InS (Pnnm, #58), +1.5% uniaxial strain along [001], other dimensions held / GGA-PBEsol (remark: doubtful: it relaxed to a cell whose proportions differ from the given one's by over 8%) / computed energy gap: 0.89 eV [measured: unstrained InS (β, orthorhombic, Pnnm): band gap 2.07 eV (indirect)]
Ni2Y2CGe2 (C2/m, #12) / MACE-MPA-0 (machine-learned potential) (remark: without LO-TO splitting) / ω_max(Γ): 700 cm^-1
GaAuF5 (P4/n, #85) / r²SCAN+D3(BJ)-ATM+SOC (remark: doubtful: it includes the strain energy of another functional's geometry) / ΔEf: -1.90 eV per atom
Cs2H2Te (C2/c, #15) / GGA-PBEsol / electron effective mass: 0.53 m₀
Ni3FeV2 (P4/mmm, #123) / PET-OMat-S (machine-learned potential) / volume per atom: 11.6 Å³ per atom
ordered WTiSe1.5Te2.5 (P3m1, #156) / optB88-vdW / computed energy gap: 0.00 eV
Cu2Ni2Co (Imm2, #44) / MACE-MPA-0 (machine-learned potential) / arithmetic mean of the Voigt and Reuss shear moduli: 75.42 GPa / VRH Young's modulus: 196.5 GPa / Poisson's ratio νH in the Hill approximation: 0.303 / isotropic aggregate VP: 5.476 km s⁻¹ / S-wave velocity of the polycrystalline material: 2.912 km s⁻¹ / θD^el: 431.3 K
Ba2IrO4 (I4/mmm), -2% biaxial strain in the (001) plane / r²SCAN / strain along the (001) plane normal: 1.258 %
NbS2 (P6_3/mmc, #194), -3% uniaxial strain along [11-20] / HSE06+D3(BJ) / volume per atom: 17.3 Å³ per atom
ZnAg2SiS2Te2 (Pm, #6) / r²SCAN / E − E(Fmm2 ordering): -1.256 meV per atom
GaNbO4 (C2/m) / r²SCAN (remark: doubtful) / harmonic mean of the directional hole effective masses: 2.321 m₀
IrRu4Ag (P3m1) / TPSS / mean density of states in a window of roughly ±0.2 eV centred on EF: 0.887 states/eV per atom
C7H3F2N (P2_1/m, #11), at 6 GPa / optB88-vdW / harmonic mean of the directional hole effective masses: 2.198 m₀
Al6CoLa (P4/mmm, #123) / LDA / computed energy gap: 0.00 eV
Au2Lu (P6/mmm, #191), +3.6% uniaxial strain along [0001], other dimensions held / GGA-PBEsol (remark: doubtful) / E(ε) − E(0): 10.20 meV per atom
Hg2Pd4Mg3 (P-3m1, #164) / vdW-DF-cx (remark: doubtful: it includes the strain energy of another functional's geometry) / ΔEf: -0.57 eV per atom
Al3Ga2PdHg3 (P-62m, #189) / PET-MAD-S 1.6 (machine-learned potential) / stiffness matrix element C11: 86.33 GPa / stiffness matrix element C12: 78.46 GPa / stiffness matrix element C13: 64.37 GPa / stiffness matrix element C33: 83.25 GPa / stiffness matrix element C44: -6.72 GPa
AgCu2Sb4 (R-3m) / PET-OMat-S (machine-learned potential) / K0: 64 GPa
Pt5Cu7 (Cmmm), on the lattice of Ni5Cu7 / EAM (force field) / K0: 257 GPa
Sc5Sb4S (I4/m, #87) / PET-OMat-S (machine-learned potential) / K0: 68 GPa
VZnGa (P63/mmc), at 3 GPa / OFR2 / volume per atom: 13.6 Å³ per atom
ordered Mg0.5Cd0.5S0.75Se0.25 (Pmm2, #25) / MACE-MPA-0 (machine-learned potential) (remark: without LO-TO splitting) / ω_max(Γ): 309 cm^-1
ScRu2Sb2 (I4/mmm) / OFR2 / volume per atom: 20.1 Å³ per atom
ordered Al0.8Ga0.2As (I-4, #82) / r²SCAN / ΔEf: -0.60 eV per atom